Simulation summary

CrP<sub>3</sub>O<sub>9</sub> (space group Cc, monoclinic) by r2SCAN+U → ΔH<sub>f</sub> -2.42 eV per atom
VBi<sub>6</sub>O<sub>12</sub> (space group R-3, rhombohedral), (0001) facet by r2SCAN meta-GGA (remark: perhaps lowered by a distortion) → E<sub>surf</sub> 0.19 J/m2
In<sub>5</sub>As<sub>3</sub>Se<sub>3</sub> (space group Pmm2, orthorhombic), element: Se by r2SCAN, with a core hole → average Se 3d5/2 core-electron binding energy (CEBE) in the core-hole approach 53.51 eV, range of Se 3d5/2 core-level binding energies across sites 0.78 eV
TaHoC<sub>2</sub> (space group R-3m, rhombohedral) by DFT (PBEsol) → ΔH<sub>f</sub> -0.60 eV per atom